Calculated properties

Compound; Case; Theory; Remark; ΔEB(O 1s, initial state) with respect to the pristine-film O average [eV]; Change in the atom's initial-state O 1s binding energy on introducing the defect [eV]
low-density amorphous InGaZnO4 (5.53 g/cm³); "O atom (bonded to 1 Ga and 3 Zn; 3.28 Å from the defect) at an O vacancy (charge +2; the missing O was bonded to 2 In and 1 Ga; nearest metals In at 2.1 Å, In at 2.5 Å, Ga at 2.6 Å, Ga at 3.2 Å and Zn at 3.6 Å)"; r²SCAN; "not checked against measurements; a learned potential made the glass; includes a lasting rearrangement of the glass; without the cell's charged background, about 0.2 eV higher per unit of positive charge; with the core hole its sign may differ"; -0.51; 0.14